First-principles data

formula & symmetry & theory & lowest zone-center optical phonon frequency (negative if imaginary) [1/cm] \\
\hline
Pb$_3$HfSn$_2$O$_9$ & Cmmm & MACE-MPA-0 (machine-learned potential) & -127.0 \\